DFT results

We ran a learned potential (on structures that it relaxed and DFT didn't) on CaMn2O4 (P-6) (ion: Ca, by: vacancy, directions: 1) (remark: here with no correction for the supercell's size) and found that its activation energy for calcium migration by the vacancy mechanism along the most favourable path, from a machine-learned interatomic potential is 0.00 eV.